Simulation summary

Formula, Symmetry, System, Theory, Remark, Smallest-magnitude principal value of the ²⁹Si hyperfine tensor [MHz], Intermediate-magnitude principal value of the ²⁹Si hyperfine tensor [MHz], ²⁹Si A-tensor eigenvalue of greatest magnitude [MHz]
diamond cubic Si, #227, "substitutional Pt (Pt_Si), charge +1, spin 1/2, about C3v symmetry, nucleus: Si with 4 Si at 2.35 to 2.36 Å, 3.8 Å from the atom with the most spin, mean of 3 alike", HSE06, the isotropic part lacks core polarization, -12.1, -12.6, -24.5